At the HISS level, Al2MoTi3 (P4/mmm) shows a N(E) within ~0.2 eV of E_F of 0.330 states/eV per atom.